First-principles data

Mg2PaNpO8 (magnesium protactinium neptunium oxide) in Cmmm
functional: r²SCAN
ΔE(VB1–VB2): 0.58 eV

C8H10BrNO in P-1
functional: r2SCAN+rVV10
ΔE(VB1–VB2): 0.05 eV

potassium metaphosphate in P21/c
functional: r²SCAN
ΔE(VB1–VB2): 0.00 eV

Cu2Al2Te3Se in C2
functional: r2SCAN+rVV10
ΔE(VB1–VB2): 0.05 eV

Sr2CaBiP (strontium calcium bismuth phosphide) in P4/mmm
functional: r2SCAN+rVV10
ΔE(VB1–VB2): 0.00 eV

Dion–Jacobson rubidium calcium tantalate
functional: r²SCAN
ΔE(VB1–VB2): 0.00 eV

BaIn2Se4 (barium indium selenide) in Fddd
functional: r2SCAN+rVV10
ΔE(VB1–VB2): 0.00 eV

C13H18F3NO4 in P21
functional: r2SCAN+rVV10
ΔE(VB1–VB2): 0.00 eV

KZrVO5 (potassium zirconium vanadium oxide) in C2/c
functional: r²SCAN
ΔE(VB1–VB2): 0.39 eV

Ba4TbSbO8 in Cmmm
functional: r²SCAN
ΔE(VB1–VB2): 0.25 eV

K3NdDy2O6 (potassium neodymium dysprosium oxide) in C2/m
functional: r²SCAN
ΔE(VB1–VB2): 0.00 eV

Ba4AsNI2 in P2/m
functional: r2SCAN+rVV10
ΔE(VB1–VB2): 0.00 eV

Na3Ba2B6O12F in P63/m
functional: r²SCAN
ΔE(VB1–VB2): 0.00 eV

K2TlInCl4 (potassium thallium indium chloride) in P2/m
functional: r2SCAN+rVV10
ΔE(VB1–VB2): 0.68 eV

K2GeSi3O9 in P63/m
functional: r²SCAN
ΔE(VB1–VB2): 0.00 eV

Ba2RuO5 in I4mm
functional: r²SCAN
ΔE(VB1–VB2): 1.48 eV